DFT results

1. (CH3)2NNH2* → N(CH3)2* + NH2* on the Mo(110) surface with 2.3 (EtCp) nm⁻² preadsorbed, slab area 1.75 × 10⁻¹⁴ cm² per cell: RPBE//rev-vdW-DF2 (remark: the reactant is unbound in this method, so this means little) forward barrier Ea,fwd, referenced to the adsorbed reactant 0.74 eV
2. the reaction Ru(C2H5)Cp(CO)2* → RuCp(CO)2* + C2H5* on Ru(0001) precovered with 7.5 NH per nm², 1.59 nm² cell: RPBE//rev-vdW-DF2 (remark: the layer has a lower arrangement that the search missed; the reactant is unbound in this method, so this means little) forward barrier Ea,fwd, referenced to the adsorbed reactant 1.27 eV